Calculated properties

With r²SCAN, we obtain for VWN3 in Pmc2_1 a cell volume per atom of 9.7 Å³ per atom. With r²SCAN, we obtain for V2PdAu2 in Immm a net spin moment of 0.00 μB/atom. Calculations on Sr3SnOSe4 in Pa-3 with r²SCAN yield a net spin moment of 0.00 μB/atom. Calculations on CuInTc2O6 in R3 with r2SCAN+U yield a ΔEf of -1.51 eV per atom.